Simulation summary

r²SCAN predicts that an O atom (bonded to 2 Ga and 2 Zn; to 1 Ga and 2 Zn without the defect; 3.62 Å from the defect) at an O vacancy (charge +2; the missing O was bonded to 1 Ga and 3 Zn; nearest metals Zn at 2.0 Å, Zn at 2.1 Å, Zn at 2.1 Å, Ga at 2.5 Å and Zn at 3.2 Å) in a-In–Ga–Zn–O with cation ratio In:Ga:Zn = 1:3:6 (remark: not checked against measurements; a learned potential made the glass; without the cell's charged background, about 0.2 eV higher per unit of positive charge; with the core hole its sign may differ) has an initial-state oxygen 1s core-electron binding energy minus its mean value in the film without defects of 0.10 eV and an initial-state O 1s core-level shift (CLS) from the same atom's binding energy in the pristine structure of 0.05 eV. ωB97M-V/SMD//B3LYP-D4 predicts that the aqueous cleavage of the Ge-O bond of GeH2(GeH3)-OH (a cluster model of germanium) by water (3 further explicit waters, in pure water, associative path) (remark: this method missed its lab check) has an electronic energy of the reactant complex relative to the isolated reactants of -29.5 kJ/mol, an electronic energy of TS1 (Ge–O bond formation and 2 H transfers) relative to the separated reactants of 61.0 kJ/mol, an electronic energy of the intermediate adduct with respect to the isolated reactants of 60.4 kJ/mol, an electronic energy of TS2 (Ge–O bond cleavage and 2 H transfers) relative to separated reactants of 60.5 kJ/mol and an electronic energy of the exit-channel complex relative to the separated-reactant asymptote of -29.0 kJ/mol. r2SCAN+rVV10 gives an Al atom (bonded to 3 C, and to N of the surface) of intact adsorbed AlEt3 on Si(100)-2×1 surface saturated with H–Si–Si–NH2 dimers, all oriented the same way within a row (areal coverage of 0.85 per square nanometer) a min. Al-C bond distance of 1.99 angstrom, an Al-C bond length (max) of 2.00 angstrom, an Al–N(surf) bond length of 2.05 angstrom and a height relative to the topmost heavy atom of the surface before adsorption of 1.8 angstrom. r²SCAN predicts that interstitial Cu at the Σ3 (112)[1-10] symmetric tilt grain boundary in rock-salt TiN (one solute atom per 0.88 nm²) (remark: not checked against measurements) has a most negative segregation energy from an interstitial site in bulk TiN (negative if segregation is favoured) of -5.89 eV.